CuGaSiSe₄ (I4̄), free holes by HSE06+SOC → Seebeck coefficient at 900 K (doping 1e+18 per cm³) 788 μV/K, Seebeck coefficient at 900 K (doping 1e+19 per cm³) 590 μV/K, Seebeck coefficient at 900 K (doping 1e+20 per cm³) 392 μV/K, Seebeck coefficient at 900 K (doping 1e+21 per cm³) 202 μV/K
Fd3̄m C (110)/P6̄m2 InSe (0001) stack by r²SCAN+rVV10 with HSE06 band edges → valence offset (film less substrate) -0.92 eV, conduction offset (film less substrate) 3.28 eV
MgAu₂Zn (P4/mmm) by r2SCAN → field gradient Vzz (Au) -3.08 ×10²¹ V/m², field gradient's asymmetry (Au) 0.00
Sc₂CoP (Amm2) by r²SCAN+SOC → magnetic anisotropy constant 0.12 MJ/m³, magnetic anisotropy energy 0.050 meV per magnetic atom
Ta₂Fe₃Ir (P6₃/mmc) by r2SCAN → field gradient Vzz (Ir) 2.64 ×10²¹ V/m², field gradient's asymmetry (Ir) 0.00, quadrupole coupling size (Ir) 52.1 MHz, highest NQR line (Ir) 26.1 MHz
Ir₂VSi (P4/mmm), Ir-193 Mossbauer data by r2SCAN → quadrupole splitting (Ir) -0.40 mm/s, field gradient Vzz (Ir) -2.34 ×10²¹ V/m², field gradient's asymmetry (Ir) 0.82
Ba₅GaRh₂O₁₁ (Pnma) by r²SCAN shifted to the HSE06 gap → refractive index at 589 nm 1.53, direct absorption at 589 nm 4.7 per μm
P4̄m2 AlInP₂ (001) [zincblende (100)]/I4̄2d ZnSnAs₂ (100) stack, lattice match 4 by r²SCAN+rVV10 with dielectric-dependent hybrid r²SCAN band edges (remark: not checked against measurements) → valence offset (film less substrate) -0.87 eV, conduction offset (film less substrate) 0.88 eV
Cu₂ZnSiTeSe₃ (Cm) by r2SCAN → rms displacement along one axis at 0 K (Cu) 0.053 Å, rms displacement along one axis at 0 K (Zn) 0.050 Å, rms displacement along one axis at 0 K (Si) 0.049 Å, rms displacement along one axis at 0 K (Te) 0.038 Å, rms displacement along one axis at 0 K (Se) 0.042 Å
RhAuAl₂ (Amm2), Au-197 Mossbauer data by r2SCAN → quadrupole splitting (Au) 1.49 mm/s, field gradient Vzz (Au) 12.8 ×10²¹ V/m², field gradient's asymmetry (Au) 0.78
SrCaSn (Pnma), N on Sn's site by HSE06 → transition level above valence band (+1/0) 0.40 eV, transition level below conduction band (+1/0) 0.27 eV
LaIr3Sn2 (P6/mmm) by r2SCAN → quadrupole coupling size (Ir) 161 MHz, highest NQR line (Ir) 85.2 MHz